Computed values

1. an O vacancy with added 2 H near the interface of amorphous Al2O3 on amorphous SiO2, 5.2 Å into the amorphous Al2O3 from interface 1: HISS (remark: one site in one model; includes a wider rearrangement of the stack; the same calculation in HSE06 missed its lab check) thermodynamic charge-state transition energy (+2/0) measured from the valence band top of amorphous Al2O3 4.94 eV